Formula & System & Theory & Remark & Result \\
\hline
the reaction Rh(Cp)* → Rh(cyclo[CCHCHCHCH])* + H* on Al/Rh-terminated RhAl(110) precovered with 2.0 Al(CH3) per nm² & 1.01 nm² cell & rev-vdW-DF2 & - & breaking C-H bond distance at the TS 1.62 Å; magnitude of the TS imaginary frequency with the slab atoms held fixed 808 cm-1; transition-state net Bader charge of the adsorbate -1.75 e; ΔE_ZPE‡ for the forward reaction -0.18 eV \\
reaction Ru(cymene)(tmm)* + O* → Ru(cyclo[C(C(CH3)2)CHCHC(CH3)CHCH])(tmm)* + OH* on Ru(0001) precovered with 7.5 O per nm² & 1.59 nm² cell, cymene: p-cymene, tmm: trimethylenemethane & rev-vdW-DF2 & - & breaking C-H bond distance at the TS 1.39 Å; d(H–O) at the transition state for the incipient bond 1.17 Å; magnitude of the TS imaginary frequency with the slab atoms held fixed 1040 cm-1; transition-state net Bader charge of the adsorbate -0.12 e; ΔE_ZPE‡ for the forward reaction -0.12 eV \\
reaction Ru(acac)3* → Ru(CH3C(O)CC(CH3)O)(acac)2* + H* on Al-terminated RuAl(100) precovered with 11.2 H per nm² & 1.61 nm² cell, acac: acetylacetonate & rev-vdW-DF2 & the barrier may be far too high, as the path may not begin at the reactant's lowest pose & breaking C-H bond distance at the TS 1.49 Å; magnitude of the TS imaginary frequency with the slab atoms held fixed 1065 cm-1; transition-state net Bader charge of the adsorbate -4.21 e; ΔE_ZPE‡ for the forward reaction -0.21 eV \\
the reaction CH2N* → HCN* + H* on Co/Si-terminated CoSi2(110) & - & rev-vdW-DF2 & - & breaking C-H bond distance at the TS 1.62 Å; magnitude of the TS imaginary frequency with the slab atoms held fixed 702 cm-1; transition-state net Bader charge of the adsorbate -1.03 e; ΔE_ZPE‡ for the forward reaction -0.16 eV \\